{"compound": "CdZrO3", "space_group": "R3c, rhombohedral", "system": "hafnium replacing zirconium, 1 in every 6 substituted", "method": "HSE06@PBE", "calculated maximum gap around the Fermi energy [eV]": 4.131, "calculated gap between the highest occupied and lowest unoccupied levels [eV]": 4.131}
{"compound": "CsCl-type PdMn", "method": "PBE", "electronic density of states near the Fermi level (within about 0.4 eV) [states/eV per atom]": 0.555, "spin polarization ratio near the Fermi energy [%]": -44.66, "maximum atom-resolved spin moment [μ_B]": 3.843, "expt.": "PdMn (P4/mmm): ordered moment = 4.4 μB (for Mn, neutron diffraction)"}
{"compound": "SnGe3Si8", "space_group": "P3m1, trigonal", "system": "neutral germanium monovacancy (site 2 of 3), 36-site supercell", "method": "LDA", "calculated gap between the highest occupied and lowest unoccupied levels [eV]": 0.000}
{"compound": "Si4Ge3C", "space_group": "P3m1, trigonal", "method": "PBE", "formation energy per atom [eV/atom]": 0.3}
{"compound": "K2RhF6", "space_group": "P-3m1", "system": "(10-10) surface, 14.8 Å film", "method": "PBEsol", "magnetic moment per atom [μB/atom]": 0.1}
{"compound": "L12 Ni3Mn", "space_group": "Pm-3m, cubic", "system": "(111) facet, 4.0 Å slab", "method": "PBEsol", "γ_surf [J/m²]": 2.4}
{"compound": "InSc2N3", "space_group": "Amm2", "system": "Zn substituting for In (site 1 of 2), 1 in 4", "method": "PBEsol", "calculated maximum gap around the Fermi energy [eV]": 1.174, "calculated gap between the highest occupied and lowest unoccupied levels [eV]": 0.000}
{"compound": "diamond-cubic Ge", "space_group": "Fd-3m", "system": "(111) surface, 13.3 Å film, hydrogen-capped", "method": "HSE06", "calculated electronic band gap [eV]": 0.9}
{"compound": "GaAlNAs", "space_group": "P3m1", "method": "r²SCAN", "electronic density of states near the Fermi level (within about 0.4 eV) [states/eV per atom]": 0.078}
{"compound": "LaNi2As2", "space_group": "Cmme, orthorhombic", "system": "chromium replacing nickel (4-fold site), 1 in every 12 substituted", "method": "MS2", "remark": "doubtful: it includes the strain energy of another functional's geometry", "energy of substitution [eV]": 1.0}
{"compound": "HfZr", "space_group": "P-6m2", "system": "neutral Zr vacancy, 36-atom cell", "method": "PBE", "electronic density of states near the Fermi level (within about 0.4 eV) [states/eV per atom]": 1.024}
{"compound": "Sn4C3Ge", "space_group": "P3m1", "system": "(11-20) surface, 7.5 Å film", "method": "PBE", "average distance from each atom to its closest neighbor [Å]": 2.211, "film thickness (nucleus to nucleus) [Å]": 7.598, "min. internuclear distance [Å]": 2.076}
{"compound": "Bi2InSbTeSe5", "space_group": "Cm", "method": "PET-OMat-S+D3(BJ) (machine-learned potential)", "formation energy per atom [eV/atom]": -0.4}
{"compound": "In2GaP3", "space_group": "P3m1, trigonal", "system": "neutral phosphorus self-interstitial, vs. pure elements, 24 atoms/cell", "method": "r2SCAN+D3(BJ)-ATM", "remark": "doubtful: it includes the strain energy of another functional's geometry", "E_form [eV]": 2.9}
{"compound": "Ge6Se7S5", "space_group": "P1", "method": "LDA", "calculated electronic band gap [eV]": 1.5}
{"compound": "VAlSb", "space_group": "P3112, trigonal", "method": "PET-OMat-S (machine-learned potential)", "Hill-averaged shear modulus G_H [GPa]": 84.00, "polycrystalline Young's modulus (Hill) [GPa]": 206.4, "C11 [GPa]": 233.0, "C12 [GPa]": 58.00, "C13 [GPa]": 76.41, "C33 [GPa]": 256.2}
{"compound": "CdO", "space_group": "F-43m", "method": "PBEsol", "unit-cell parameter a [Å]": 5.073, "D_calc [g/cm^3]": 6.532, "average distance from each atom to its closest neighbor [Å]": 2.197, "min. internuclear distance [Å]": 2.197, "expt.": "CdO (Fm-3m): density = 8.15 g/cm³ (293 K, crystalline)"}
{"compound": "NiCu", "system": "(100)-oriented film, t_film ≈ 8 Å, surface ∥ parent {111}_cubic", "method": "PBEsol", "electron work function [eV]": 5.2}
{"compound": "Mo3CrS4Se4", "space_group": "P3m1", "system": "Ta substituting for Mo (next to 6 S), 1 in 9", "method": "r2SCAN+rVV10", "remark": "doubtful", "energy of substitution [eV]": -1.3}
{"compound": "Ni3Sn4", "space_group": "C2/m, monoclinic", "method": "LDA", "electronic density of states near the Fermi level (within about 0.2 eV) [states/eV per atom]": 0.383}
{"compound": "WIrO4", "space_group": "Cmmm", "system": "(010) surface, 6.8 Å film", "method": "WC", "electron work function [eV]": 5.7}
{"compound": "InAlPSb", "space_group": "P-4m2, tetragonal", "system": "silicon replacing phosphorus (next to 4 Al), 1 in every 8 substituted", "method": "PBEsol", "unit-cell parameter a [Å]": 4.223, "cell length c [Å]": 12.19, "mean distance between the dopant and its 4 nearest neighbours [Å]": 2.473, "volumetric strain based on volume per atom [%]": 0.574}
{"compound": "Ni2ZnGa", "space_group": "P4/mmm, tetragonal", "method": "WC", "calculated electronic band gap [eV]": 0.0}
{"compound": "CsMnP", "space_group": "P4/nmm", "system": "(100) surface, 5.7 Å film", "method": "PBEsol", "electronic density of states near the Fermi level (within about 0.2 eV) [states/eV per atom]": 0.593, "spin polarization ratio near the Fermi energy [%]": -16.79, "maximum atom-resolved spin moment [μ_B]": 2.577}